- AuTh2 in I4/mcm, No. 140: r2SCAN meta-GGA phonon-limited resistivity at 300 K along the most conductive direction (r2SCAN) 49.54 μΩ cm, maximum-to-minimum directional resistivity ratio from the r²SCAN functional 1.47, ρph(77 K) from Ziman's formula with r2SCAN 14.46 μΩ cm, r2SCAN phonon-limited TCR at 300 K 0.339 % per K, Drude relaxation time at 300 K (r2SCAN) 5.0 fs, r2SCAN plasma frequency 3.96 eV